Simulation summary

With LAK on r²SCAN geometries, we obtain for an O atom (neighbours Ga at 1.82 Å (which has 4 O), Zn at 1.92 Å (4 O), Zn at 1.99 Å (4 O); 2.47 Å from the defect) at interstitial H (charge -1; as H on metal; nearest metals Zn at 1.7 Å, In at 2.0 Å, Ga at 2.4 Å, Zn at 3.0 Å and Ga at 3.1 Å) in amorphous InGaZnO₄ quenched at 3 K/ps (remark: such values missed their lab check; a learned potential made the glass; usually not the lowest form at this charge) a C_Q(¹⁷O) of 4.41 MHz and a η (EFG) of 0.39.